{"compound": "lanthanum bismuth sulfide (La4BiS7)", "space_group": "P-4m2", "system": "at 3 GPa", "method": "r²SCAN", "unit-cell edge length a [Å]": 4.066, "c lattice constant [Å]": 16.93, "crystal density [g/cm³]": 5.868, "⟨dNN⟩ [Å]": 2.884, "min. Bi–1NN distance [Å]": 2.875, "maximum distance from Bi to its first-shell neighbors [Å]": 2.875}